DFT results

LiAgCl2 [P4/mmm]
functional: PET-MAD-S 1.6 (machine-learned potential)
shear modulus (Hill average): 12.77 GPa
Young's modulus (Hill average): 34.81 GPa
elastic constant C11: 59.08 GPa
elastic constant C12: 38.00 GPa
elastic constant C13: 30.69 GPa
elastic constant C33: 64.47 GPa

HfSi2C3 [P3m1]
functional: PET-OMat-S (machine-learned potential)
shear modulus (Hill average): 74.42 GPa
Young's modulus (Hill average): 195.2 GPa
elastic constant C11: 334.7 GPa
elastic constant C12: 92.26 GPa
elastic constant C13: 72.33 GPa
elastic constant C33: 411.6 GPa

In5P2AsN2 [Cm]
functional: PET-OMAD-S (machine-learned potential)
shear modulus (Hill average): 34.52 GPa
Young's modulus (Hill average): 90.54 GPa
Poisson's ratio (Hill average): 0.311
Vickers hardness (empirical estimate): 5.213 GPa
longitudinal speed of sound in a polycrystal: 4.684 km/s
transverse speed of sound in a polycrystal: 2.452 km/s

Ge2SSe [P4/mmm]
functional: rev-vdW-DF2
shear modulus (Hill average): 48.01 GPa
Young's modulus (Hill average): 114.7 GPa
energy relative to the Amm2 structure: -3.28 meV/atom
Poisson's ratio (Hill average): 0.195
longitudinal speed of sound in a polycrystal: 5.024 km/s
transverse speed of sound in a polycrystal: 3.093 km/s

Ca2CoAg [P4/mmm]
functional: MACE-MPA-0 (machine-learned potential)
shear modulus (Hill average): 19.99 GPa
Young's modulus (Hill average): 51.13 GPa
elastic constant C11: 62.38 GPa
elastic constant C12: 26.09 GPa
elastic constant C13: 28.53 GPa
elastic constant C33: 56.18 GPa

TaNbRu5Co [Immm]
functional: MACE-MPA-0 (machine-learned potential)
shear modulus (Hill average): 102.5 GPa
Young's modulus (Hill average): 271.6 GPa
Poisson's ratio (Hill average): 0.326
longitudinal speed of sound in a polycrystal: 5.754 km/s
transverse speed of sound in a polycrystal: 2.926 km/s
elastic Debye temperature: 400.0 K

ScGaAl2N4 [P3m1]
functional: MACE-MPA-0 (machine-learned potential)
shear modulus (Hill average): 71.96 GPa
Young's modulus (Hill average): 188.0 GPa
elastic constant C11: 296.9 GPa
elastic constant C12: 109.0 GPa
elastic constant C13: 94.53 GPa
elastic constant C33: 270.7 GPa

rock-salt tin monoarsenide [Fm-3m]
functional: PET-MAD-S 1.6 (machine-learned potential)
shear modulus (Hill average): 36.10 GPa
Young's modulus (Hill average): 92.19 GPa
elastic constant C11: 138.9 GPa
elastic constant C12: 33.74 GPa
elastic constant C44: 27.95 GPa
Poisson's ratio (Hill average): 0.277

Ca2SbI [P3m1]
functional: GGA-PBEsol
shear modulus (Hill average): 4.87 GPa
Young's modulus (Hill average): 13.79 GPa
elastic constant C11: 43.92 GPa
elastic constant C12: 17.04 GPa
elastic constant C13: 18.82 GPa

zinc-blende cadmium monosulfide [F-43m]
functional: PBE+D3(BJ)
shear modulus (Hill average): 15.84 GPa
Young's modulus (Hill average): 43.52 GPa
elastic constant C11: 68.86 GPa
elastic constant C12: 51.93 GPa
elastic constant C44: 24.07 GPa
experiment: CdS (hexagonal, P63mc): shear modulus 15 GPa (polycrystal, 293 K), Young's modulus 42 GPa (polycrystal, 293 K)

Zr3GeO8 [Cmmm]
functional: rigid-ion Morse (force field)
shear modulus (Hill average): 126.6 GPa
Young's modulus (Hill average): 327.6 GPa
Poisson's ratio (Hill average): 0.294
longitudinal speed of sound in a polycrystal: 8.871 km/s
transverse speed of sound in a polycrystal: 4.791 km/s
elastic Debye temperature: 697.3 K

Si (elemental silicon) [C2/m]
functional: GFN1-xTB (tight binding)
shear modulus (Hill average): 39.73 GPa
Young's modulus (Hill average): 100.8 GPa
Poisson's ratio (Hill average): 0.269
Vickers hardness (empirical estimate): 6.000 GPa
longitudinal speed of sound in a polycrystal: 7.847 km/s
experiment: Si (Fd-3m): shear modulus 64.1 GPa, Young's modulus 179 GPa (single crystal, 298 K, whisker), Poisson's ratio 0.23 (substrate, approximate), longitudinal speed of sound 8430 m/s; Si (cubic, Fd-3m): Knoop hardness 1150 kgf/mm² (298 K)